## Mg4Pt3 (R-3m), Ni substituting for Pt (14-fold site), 1 in 12
DFT-HSE06 results
substitution energy: 1.52 eV

## Co2Ge (Pnma), (100) surface, 4.9 Å film
DFT-r2SCAN results
average nearest-neighbor distance: 2.358 Å
separation of the film's two opposite outermost atomic planes: 4.036 Å
shortest nearest-neighbor distance: 2.332 Å

## Hf5MnFe4 (#123)
DFT-PBEsol results
near-Fermi-level density of states (DOS, window half-width ≈ 0.2 eV): 0.453 states/eV per atom
degree of spin polarisation around E_F: -30.03 %
G_VRH: 85.26 GPa
VRH Young's modulus: 221.5 GPa
elastic stiffness coefficient c11: 348.6 GPa
elastic stiffness coefficient c12: 104.3 GPa

## Nb4MnFe5Al2 (#38)
DFT-r2SCAN results
D_calc: 7.601 g cm⁻³
average nearest-neighbor distance: 2.541 Å
unit-cell edge length a: 8.081 Å
b-axis length: 4.852 Å
lattice parameter c: 8.466 Å
Mn–neighbour distance averaged over the 12 closest atoms: 2.656 Å

## Bi4Sb2SeTe8 (#156), neutral Bi vacancy (V_Bi) (site 2 of 4), 45-atom cell, μ_i = μ_i(pure element)
SevenNet-l3i5+D3(BJ) (machine-learned potential) results
formation energy: 1.56 eV

## ordered Cs0.5Na2.5Bi (#156), neutral antisite Na on the Bi sublattice (Na_Bi) (11-fold site), supercell size: 32 atoms
PBEsol+D3 results
total spin moment m_s of the cell: 0.084 Bohr magnetons
max. atomic spin moment m_s: 0.009 Bohr magnetons

## ZrSnS3Se (#156), Pb-on-Sn substitution (Pb_Sn) (site 1 of 2), 1 out of 6
HSE06+D3(BJ) results
remark: doubtful: it includes the strain energy of another functional's geometry
substitution energy: 1.56 eV

## Ca2Pt2Ge (#43)
DFT-r2SCAN results
unit-cell edge length a: 9.797 Å
b-axis length: 15.70 Å
lattice parameter c: 5.558 Å
D_calc: 8.440 g cm⁻³
average nearest-neighbor distance: 2.709 Å
shortest nearest-neighbor distance: 2.497 Å

## Hf4Zr2TiN7 (#160), O-on-N substitution (O_N) (site 4 of 7), O doping level: 14.3%
PBEsol+U results
near-Fermi-level density of states (DOS, window half-width ≈ 0.4 eV): 0.349 states/eV per atom

## HfNb2C2 (C2/m), W substituting for Nb, 1 in 14
DFT-r2SCAN results
unit-cell edge length a: 5.411 Å
b-axis length: 9.866 Å
lattice parameter c: 3.218 Å
average distance from the dopant site to its 4 nearest neighbors: 2.136 Å
atomic volume change ΔΩ/Ω_0: -0.598 %

## BaGaAlS4 (#125), neutral interstitial Ga (Ga_i), supercell size: 28 atoms
DFT-r2SCAN results
largest atomic shift in the host crystal: 0.267 Å

## ScCoSn4 (#69), Fe-on-Co substitution (Fe_Co), 1 out of 4
DFT-r2SCAN results
remark: doubtful: the cells may be in different spin or electronic states, so their differences needn't come from the stated change
near-Fermi-level density of states (DOS, window half-width ≈ 0.4 eV): 0.491 states/eV per atom